DFT results

MoZrTaS6 (molybdenum zirconium tantalum sulfide), ultrathin sheet, using the MoZrTaSe6 cell parameters; DFT (PBE); computed band gap 0.00 eV
YScBN3 (P3m1); HSE06 hybrid DFT; computed band gap 1.15 eV
TaSnC2 (tantalum tin carbide) (P63mc), at 5 GPa; DFT (PBE); computed band gap 0.00 eV
TaNbO5 (tantalum niobium oxide) (Cmmm); PBE0@PBE; computed band gap 3.80 eV